r²SCAN run on Ba3ScRu2O9 in P-3m1, 99Ru Mössbauer spectrum finished: isomer shift against Ru metal (Ru) = -0.17 mm/s, quadrupole coupling (Ru) = -0.03 mm/s
r²SCAN run on Zr4SnC3 in P63/mmc finished: states at Fermi level with spin-orbit coupling = 0.29 per eV per atom
r2SCAN shifted to the HSE06 gap run on K3BiO4 in P-1 finished: onset of direct absorption at 1 per μm = 3.13 eV, calculated onset above band gap = 0.21 eV, onset of direct absorption at 10 per μm = 3.70 eV, direct absorption at 589 nm = 0.00 per μm, efficiency of an ideal solar cell 0.5 μm thick by direct absorption = 3.7 %
r²SCAN run on MgNb4Ru5 in P4/mmm finished: electrons per atom (filled shells, Nb 4d) = 4.0, band centre from the Fermi level (filled shells, Nb 4d) = -3.55 eV, electrons per atom (filled shells, Ru 4d) = 7.4, band centre from the Fermi level (filled shells, Ru 4d) = -3.26 eV